Calculated properties

hydroxylated α-cristobalite SiO2(101) (single silanols, 4.9 OH/nm²), band of the Si-O stretch of OH bonded to Si (mixed with the bend of OH bonded to Si; motion of the slab's own bonds; 6 modes per cell) at the reacting site before the step O-H* + SiMe3(OEt) → O-SiMe2(OEt)* + CH4, cell area 1.6 nm² / DFT (PBEsol) (remark: not checked against measurements) / integrated IR absorption intensity per cell, polarised along the surface normal: 390 km/mol
adsorbed bismuth cluster of 5 atoms on clean InP(110), unreacted adsorbed state / r2SCAN+rVV10 (remark: this method missed its lab check; may include a change of the surface itself) / heaped or upright form energy, taken relative to the flat-lying form: 0.01 eV
monoclinic ZrO2 [P2_1/c, No. 14], Zn atom occupying a Zr lattice site (Zn_Zr), net spin moment: 2 μB for charge +2, 1 μB for charge +1 / HSE06 hybrid DFT (remark: the same atoms are lower as another defect; one charge is never the lowest (negative U); such energies were too low in their lab check) / Eem for electron capture at q = +2 (vertical, if radiative): 3.26 eV
Al(hfac)(CH3)* → Al(CH3)* + hfac* over Rh(100), hfac: hexafluoroacetylacetonate / r2SCAN+rVV10//rev-vdW-DF2 (remark: this method puts whole depositions too far uphill) / reaction energy with each species adsorbed separately: 0.64 eV
amorphous InGaO_x (In/Ga = 1/2), Ga atom (neighbours O at 1.84, 1.86, 1.88 and 1.91 Å; nearest metal In at 2.94 Å; 2.38 Å from the defect) at interstitial H (charge +1; as a hydroxyl; nearest metals Ga at 2.4 Å, Ga at 2.5 Å, In at 2.5 Å, Ga at 2.6 Å and In at 2.8 Å) / r2SCAN meta-GGA (remark: not checked against measurements; a learned potential made the glass; without the cell's charged background, about 0.2 eV higher per unit of positive charge; with the core hole its sign may differ) / initial-state Ga 1s core-level binding energy shift relative to the Ga average in the defect-free film: 0.56 eV / Ga 1s BE shift (initial state only, same atom, defective minus pristine): 0.65 eV
cubic C [Fd-3m, No. 227], Y substitutional (Y_C), charge 0, spin 1/2, about Cs symmetry, nucleus: C with 4 C at 1.50 to 1.56 Å, 2.16 Å from the atom with the most spin, mean of 2 alike / HSE06 hybrid DFT / principal ¹³C hyperfine coupling constant of smallest magnitude: 7.05 MHz / A(¹³C) principal value (second largest in magnitude): 7.17 MHz / largest-magnitude principal value of the ¹³C hyperfine tensor: 11.7 MHz / core spin-polarisation contribution to the ¹³C Fermi contact term: -0.75 MHz
MgO, B–Ti defect pair (B_Mg–Ti_Mg), charge 0, spin 3/2, about C1 symmetry, nucleus: Ti with 6 O at 2.08 to 2.26 Å, part of the defect and with the most spin / HSE06 hybrid DFT (remark: transition-metal guests' couplings missed their lab check; a state with opposed spins is lower; the ground state is unsure; the orbital term is left out, and may be large) / ⁴⁷Ti anisotropic hyperfine coupling b (A∥ = a + 2b): -5.03 MHz
zinc-blende ZnS [F-43m, No. 216], Co atom occupying a Zn lattice site (Co_Zn), net spin moment: 3 μB for charge 0, 2 μB for charge -1 / DD-r2SCAN / generalized coordinate change ΔQ, charge states 0/-1: 2.05 amu^½ Å / max. atomic displacement, 0/-1: 0.15 Å
gas-phase conversion of Si(CH3)4 to Si(CH3)3(OCH3) via protonolysis by CH3OH with release of CH4 / PBE0-D3(BJ)//ωB97X-D3(BJ) / enthalpy of reaction at 298 K: -101.5 kJ/mol
m-HfO2, Si–Cu defect pair (Si_Hf–Cu_i), charge 0, spin 1/2, about C1 symmetry, nucleus: Cu with 5 O at 2.02 to 2.23 Å, 1 Si at 2.16 Å and 2 Hf at 2.71 to 2.81 Å, part of the defect and with the most spin / r2SCAN on HSE06 geometries (remark: transition-metal guests' couplings missed their lab check; much of the isotropic part may be the PAW potential's error; the orbital term is left out, and may be large) / A_iso(⁶³Cu): 441 MHz
GaN(0001) with an Cl to top-Ga ratio of 3:4, one impact of a neutral 25 eV Kr atom, incidence: normal, impact parameters: 1.42 Å (Cl, 1.8 Å above origin) and 0.16 Å (Ga, 0.1 Å below origin), slab temperature: 0 K, depth origin: topmost host atom, positive downward / r2SCAN molecular dynamics (remark: one trajectory, not a mean) / kinetic energy of the target slab 1.3 fs into the simulation: 0.00 eV / kinetic energy of the target slab 9.8 fs into the simulation: 0.00 eV / kinetic energy of the target slab 18.4 fs into the simulation: 0.02 eV / kinetic energy of the target slab 27.1 fs into the simulation: 0.44 eV / kinetic energy of the target slab 38.2 fs into the simulation: 4.08 eV / kinetic energy of the target slab 51.4 fs into the simulation: 5.83 eV
amorphous phase of In-Ga-Zn-O with 2:1:3 cation stoichiometry, O atom (bonded to 1 In, 1 Ga and 2 Zn; 3.76 Å from the defect) at interstitial H (charge +1; as a hydroxyl; nearest metals In at 2.5 Å, In at 2.6 Å, Ga at 2.6 Å, Zn at 2.7 Å and In at 2.7 Å) / r2SCAN meta-GGA (remark: such values missed their lab check; a learned potential made the glass) / C_Q(¹⁷O): -2.18 MHz / EFG asymmetry parameter η: 0.64
VSi2 [P6222], interstitial S, most stable site, S next to 4 Si and 4 V / r2SCAN meta-GGA (remark: rough, from a coarse k-mesh) / relaxation volume ΔV_rel: 18.2 Å³
HCOO adsorbed on Ru(0001) precovered with 1.3 dmpd per nm², 1.59 nm² cell, dmpd: 2,4-dimethylpentadienyl / rev-vdW-DF2 (remark: this method missed its lab check on clean surfaces; the clean surface's cell may differ in width) / ΔΔE_ads vs. clean surface (positive = weaker binding): -0.09 eV
amorphous phase of In-Ga-Zn-O with 2:3:1 cation stoichiometry, O atom (bonded to 1 In and 3 Ga at 1.88 to 2.30 Å), defect-free, melt-quenched sample 5 / LAK on r2SCAN geometries (remark: such values missed their lab check; a learned potential made the glass) / C_Q(¹⁷O): -2.05 MHz
beta-Si3N4 [P63/m], C on Si's site next to Ge on Si's site, net spin 0 μB at charge -2 and 1 μB at charge -3, in a metastable form at charge -2 / r2SCAN meta-GGA (remark: one charge is never the lowest (negative U); other motions may carry the capture; one vibration describes it poorly; from an extrapolated curve; such barriers missed their lab check, and real ones can be far lower) / Marcus barrier for hole capture in charge state -3: 0.70 eV
aqueous conversion of [Cd(C2HO4)(H2O)5]⁺ (octahedral, singlet, ligand bound by 1 carboxyl O, protonated at carboxyl O) to [Cd(C2HO4)(H2O)6]⁺ (capped trigonal prismatic, singlet, ligand bound by 1 carboxyl O, protonated at carboxyl O), balanced by liquid water; ligand, in any protonation state: oxalate / ωB97M-V/SMD//B3LYP-D4 with 12 explicit outer waters and a learned potential's vibrations (remark: not checked against measurements; unsure by about 10 kJ/mol) / ΔG⦵ at 25 °C: 12.0 kJ/mol
an O vacancy near the interface of HfO2 on Ga-terminated GaAs(001), 3.5 Å into the amorphous HfO2 from interface 2, the lower cation-terminated (001) face of GaAs against HfO2, at a site bonded to 2 Hf / HSE06 hybrid DFT (remark: one site in one model; one charge is only metastable; includes a wider rearrangement of the stack; the defect moves or rebonds away from this site; a lower structure may be missing; this method missed its lab check) / Et − Ev (+2/0), a-HfO2: 4.45 eV / energy from the +2/0 transition level up to the amorphous HfO2 CBM: 1.10 eV
Ni(CH2CHCH2)2(ads) → Ni(CH2CHCH2)(CH2CHCH)(ads) + H(ads) on Si-terminated NiSi2(111) at an H precoverage of 7.8 nm⁻², surface cell area 1.15 nm² / harmonic transition-state theory on rev-vdW-DF2 (remark: this method missed its lab check on clean surfaces' barriers; the layer rearranges into a higher form than its reference, and a lower one may exist; the barrier may be too high, as the path starts above the reactants' lowest state; may be too fast, as any rise to the separated fragments isn't counted) / log10(kf/s⁻¹) at 200 °C: -3.8 / log10(kf/s⁻¹) at 300 °C: -0.9 / log10(kf/s⁻¹) at 400 °C: 1.2
(001)Si/Si4O5N2 structure, Si atom (bonded to 3 O at 1.59 to 1.84 Å and 1 N at 1.67 Å; 2.8 Å from the defect's centre; 2.2 Å into the amorphous Si4O5N2 from the interface) at an O vacancy (charge +1; spin moment 1 μB; 4.7 Å into the amorphous Si4O5N2 from the interface) in a stack / HSE06 ΔSCF (remark: atoms' shifts narrowly missed their lab check; one small model of the interface; the mean of any spin-split line; atoms move off their sites; a bond of the stack has broken; the frozen core made Si's shifts 12% too large in test molecules; includes this model's interface dipole) / Si 2p core-level shift relative to the mean binding energy inside defect-free Si: 4.53 eV
TiF3 adsorbed on the Si/Ti termination of Ti5Si3(0001) / rev-vdW-DF2 (remark: the program warned about an electronic state) / minimum Ti(ads)-Ti(surf) bond distance: 2.59 Å / minimum adsorbate–surface Ti–Si distance: 2.84 Å / minimum adsorbate–surface F–Ti distance: 2.05 Å / Ti–F bond length in the adsorbate: 1.97 Å
rutile TiO2 [P42/mnm], Ir on Ti's site, charge +1, spin 1, about D2h symmetry, nucleus: O with 3 Ti at 1.94 to 1.98 Å, 4.57 Å from the atom with the most spin, mean of 8 alike / r2SCAN on HSE06 geometries (remark: the sign means little, as η is near 1) / e²qQ/h for ¹⁷O: 1.21 MHz
pristine Ta(110), N atom (in C6H18N3Si; bonded to 2 C and Si, and to Ta of the surface; one of 2 alike) of reacted SiH(NMe2)3 (split into C6H18N3Si (on Ta) and H (on Ta)), at a coverage of 0.81/nm² / r2SCAN+rVV10 (remark: other products may be lower) / minimum bond distance r_min(N–C): 1.48 Å / longest N–C bond length: 1.49 Å / length of the N–Si bond: 1.87 Å / distance from adsorbate N to the bonded surface Ta atom: 2.28 Å / height h above the top non-H atom of the adsorbate-free slab: 2.6 Å
fluorinated β-phase Ga2O3(010) with 11.6 F per square nanometre, ligand transfer F* + AlCl(CH3)2 → Cl* + AlF(CH3)2, which hands Cl to a top Ga atom (originally bonded to 3 F and 2 O; already with 2 Cl in place of as many F), 1.37 nm² surface cell / ωB97M-V//r2SCAN+rVV10 (remark: not checked against measurements; other bonds change too; the ligand ends on another atom; the surface is metastable, as it has a lower form) / energy change from the most tightly bound state found to the separated products: 2.27 eV
reaction Mo(C6H6)2* → Mo(cyclo[CCHCHCHCHCH])(C6H6)* + H* on Si-terminated tetragonal MoSi2(112) precovered with 6.1 Cl per nm², surface cell area 1.65 nm² / optB88-vdW//rev-vdW-DF2 (remark: the same calculation in rev-vdW-DF2 missed its lab check on clean surfaces' barriers; the surface itself rearranges; the layer rearranges into a higher form than its reference, and a lower one may exist; the search may have missed a lower arrangement of the layer; may include a further rebuilding of the surface; any barrier to entering the layer is left out; only an estimate, as no saddle converged) / transition-state energy referenced to the vapour-phase reactant: -0.22 eV
the reaction SiH2Cl2* → SiHCl2* + H* on Si-terminated Mo3Si(110) precovered with 7.4 Br per nm², 1.35 nm² cell / r2SCAN+rVV10//rev-vdW-DF2 (remark: not checked against measurements; an adsorbed state may be short-lived) / reaction energy with each species adsorbed separately: 0.95 eV
bilayer of ZrSSe (Se-Zr-S from the bottom) on ZrSSe (S-Zr-Se from the bottom) with its upper layer shifted 5/12 of the cell's long diagonal from AbC CaB stacking, bottom-up stacking notation with anions in capitals, the AbC AbC registry lies at 1/3 / r2SCAN+rVV10 (remark: not checked against measurements) / stacking energy relative to AbC AbC: 12.95 meV per unit cell / interlayer gap Δz between the interfacial atomic planes: 3.160 Å
AlN, Ge–Hf defect pair (Ge_Al–Hf_Al), charge -1, spin 1/2, about Cs symmetry, nucleus: Al with 4 N at 1.86 to 1.90 Å, 3.33 Å from the atom with the most spin, mean of 2 alike / PBEsol on HSE06 geometries (remark: the isotropic part lacks core polarization) / a_iso(²⁷Al): 27.1 MHz / axial part b of the aluminum-27 hyperfine interaction (A∥ = A_iso + 2b): 1.46 MHz
H interstitial defect in the vicinity of the orthorhombic HfO2(100)/a-SiO2 interface, on the a-SiO2 side, 1.9 Å from interface 1, bonds: 1 O at charge +1, 1 Si at charge -1 / HSE06 hybrid DFT (remark: one site in one model; a metastable level; the H stays a proton, with its electrons on the stack's own atoms; its depth differs with its charge; this method missed its lab check; includes rebonding) / ε_vert(0 → -1) − E_VBM(orthorhombic HfO2): 6.04 eV / lattice relaxation energy following the vertical 0 → -1 transition: 3.49 eV / offset ΔQ of the potential energy minima in the configuration coordinate diagram, 0/-1: 9.7 amu^½ Å
inward O diffusion at Pt(111), 4.2 at./nm² of adsorbed O (2 per simulation cell), surface-to-subsurface migration of the weakest-bound atom between its most stable sites, final depth up to 2.15 Å, others as surface spectators / rev-vdW-DF2 + harmonic transition-state theory (remark: not checked against measurements) / rate constant at 200 °C expressed as log₁₀(k/s⁻¹): -3.8 / rate constant at 300 °C expressed as log₁₀(k/s⁻¹): -0.9 / rate constant at 400 °C expressed as log₁₀(k/s⁻¹): 1.1
amorphous Ga-Zn oxide (Ga:Zn = 5:1), O atom (bonded to 3 Ga; 3.33 Å from the defect) at interstitial H (charge +1; as a hydroxyl; nearest metals Ga at 2.3 Å, Zn at 2.4 Å, Zn at 2.8 Å, Ga at 3.0 Å and Ga at 3.3 Å) / r2SCAN meta-GGA (remark: such values missed their lab check; a learned potential made the glass) / C_Q(¹⁷O): 5.42 MHz / EFG asymmetry parameter η: 0.48
amorphous In-Ga-Zn oxide (In:Ga:Zn = 4:2:3), O atom (bonded to 2 Ga and 1 Zn; to 2 Ga and 2 Zn without the defect; 2.44 Å from the defect) at an O vacancy with one H 3.7 Å away (charge -1; as H on metal; the missing O was bonded to 1 In, 1 Ga and 2 Zn; the metals nearest to the vacant site are Zn at 1.6 Å, In at 2.0 Å, In at 2.2 Å, Zn at 2.3 Å and Ga at 3.0 Å) / HSE06 on r2SCAN geometries (remark: such values missed their lab check; a learned potential made the glass; it may ionize in a larger cell; metals trap two of the electrons, and in HSE06 such forms are almost never as stable as charge +1) / C_Q(¹⁷O): 4.94 MHz